Calculated properties

When Bi on P's site in InAl3P4 [P-43m] (an ordered alloy) is calculated with HSE06, the Bi–Al nearest-neighbour bond length for charge +1 is 2.66 angstrom, the displacement of Bi from the lattice site in charge state +1 is 0.09 angstrom, the Bi–Al nearest-neighbour bond length for charge 0 is 2.62 angstrom and the displacement of Bi from the lattice site in charge state 0 is 0.03 angstrom.